DFT results

monoclinic ZrO₂ (space group P2₁/c), Sn(Zr) center, charge +1, spin 1/2, about C1 symmetry, nucleus: Zr with 7 O at 2.05 to 2.27 Å, 2.27 Å from the atom with the most spin
functional: r2SCAN on HSE06 geometries
remark: the isotropic part is numerically unsure by about 3 MHz; the isotropic part lacks core polarization; in a test radical the isotropic part was over 25% off the all-electron value
isotropic ⁹¹Zr HFCC: 7.60 MHz

initially clean wurtzite ZnO (101̄0) with 1.5 O per nm² replaced by Cl at 2 Cl per O, in-plane supercell area: 1.34 nm2
functional: rev-vdW-DF2//r2SCAN+rVV10
vacuum-level shift ΔE_vac from the unmodified surface, with the slab-interior potential as reference: 0.48 eV

amorphous indium gallium zinc oxide with an atomic ratio of In:Ga:Zn = 4:1:1, O atom (neighbours In at 2.11 Å (which has 4 O), In at 2.11 Å (5 O), In at 2.24 Å (5 O); 2.19 Å from the defect) at an O vacancy holding one H (charge 0; as H on metal; the missing O was bonded to 2 In, 1 Ga and 1 Zn; nearest metals Zn at 1.9 Å, In at 1.9 Å, Zn at 2.7 Å, In at 2.7 Å and In at 3.5 Å)
functional: r²SCAN
remark: not checked against measurements; a learned potential made the glass; it may ionize in a larger cell; this form is never the stable one in HSE06
¹⁷O isotropic hyperfine coupling constant: -55.1 MHz
smallest-magnitude principal value of the ¹⁷O hyperfine tensor: -37.0 MHz
¹⁷O HFC tensor principal value of intermediate magnitude: -37.4 MHz
largest-magnitude ¹⁷O A-tensor principal component: -91.0 MHz

electron-induced dipolar dissociation of gaseous IrOI into I⁻ and IrO⁺
functional: ωB97M-V//ωB97X-D3(BJ)
remark: not checked against measurements; a ground state's spin is unsure; spin-contaminated
thermochemical onset at 0 K: 9.07 eV

gamma-InSe, O(Se) center, 3a site, 3-fold coordinated by In, average neighbour distance 2.65 Å, at the chemical potentials giving the lowest formation energy, μ_O = -3.19 eV and μ_Se = -1.31 eV referenced to the elements
functional: r2SCAN+rVV10 with HSE06 band edges
remark: the defect may not keep this charge in a larger cell; not checked against measurements
formation energy (charge -1, Fermi level at VBM): 2.72 eV

ordered Hf₀.₅Zr₀.₅O₂ (space group P1̄), Cᵢ center, alloy with an ordered atomic arrangement
functional: r²SCAN
remark: the spin is unsure; a lower state may be missing
number of unpaired spins in charge state +4: 0.0
number of unpaired spins in charge state +2: 0.0
number of unpaired spins in charge state +1: 1
number of unpaired spins in charge state 0: 0.0
C site-projected magnetic moment inside the PAW augmentation sphere, defect charge +1: 0.34 μ_B

Al(Me-AMD)(CH₃) adsorbed on Al/Ni-terminated NiAl(110), Me-amd: N,N'-dimethylacetamidinate
functional: optB88-vdW//rev-vdW-DF2
remark: the same calculation in rev-vdW-DF2 missed its lab check
ΔE_form (ref. Al(s), CH₄(g), NH₃(g), H₂(g)): 2.18 eV

P42/nmc-phase Hf₀.₅Zr₀.₅O₂ whose cation sites are 6.25% Y and whose O sites are 1.56% vacant, the vacancies compensating the dopant, epitaxially strained to the (001) plane of the polar phase at 0% biaxial strain, in its own lowest-energy orientation, single Hf₁₅Zr₁₅Y₂O₆₃ SQS
functional: r²SCAN
remark: the same calculation in r2SCAN+rVV10 missed its lab check; the tetragonal cell is distorted, and is tetragonal only on average; linear only in small fields
mean static relative permittivity at constant strain: 46.3
out-of-plane static permittivity at fixed strain, fourfold axis in plane: 62.1
lowest principal static dielectric constant at constant strain: 21.4
intermediate principal value of the clamped static dielectric tensor: 34.8
largest principal static ε_r at constant strain: 82.8

Co (space group P6₃/mmc), decohesion at a (0001) layer of interstitial hydrogen atoms, hydrogen sheet concentration 19.12/nm², equivalent to 1 in each primitive planar cell, neutral supercell, to be split at an interlayer distance of 1.98 Å, H in the still intact crystal
functional: GGA-PBEsol
Bader charge on H: -0.25 e
shortest hydrogen-cobalt distance: 1.794 angstrom
local magnetic moment on H: 0.02 μ_B
expansion perpendicular to the sheet: 0.16 angstrom

the aqueous conversion of [Sn(NH3)2(OH)(H2O)]⁺ (distorted seesaw, singlet) to [Sn(NH3)2(OH)]⁺ (trigonal pyramidal, singlet), balanced by liquid water
functional: PBE0-D3(BJ)/SMD//B3LYP-D4 with no outer waters
remark: not checked against measurements
standard-state Gibbs free energy change (25 °C): -8.6 kJ/mol

Hf + Bi system (two neutral atoms in free space), lowest electronic state found, relative to the separated-atom limit
functional: scalar-relativistic CCSD(T)
remark: not checked against measurements; lacks spin-orbit coupling, which matters here
two-body interaction energy at 1.2 Å separation: 148.6 eV
two-body interaction energy at 1.3 Å separation: 99.21 eV
two-body interaction energy at 1.4 Å separation: 66.69 eV
two-body interaction energy at 1.5 Å separation: 44.51 eV
two-body interaction energy at 1.6 Å separation: 29.71 eV
two-body interaction energy at 1.8 Å separation: 12.37 eV

NH₃ → NH₂ + H (gas phase)
functional: CCSD(T)//ωB97X-D3(BJ)
remark: not checked against measurements
bond dissociation energy at 0 K: 4.53 eV